Computed values

When TbTi₄N₆ (Cmcm) is calculated with DFT (r2SCAN), the elongation of the equilibrium crystal shape is 1.31, the flatness of the equilibrium crystal habit is 1.073, the area-weighted mean surface energy from the Wulff construction is 1.57 J/m2 and the energy of formation of a 5 nm nanocrystal is -1.691 eV/atom.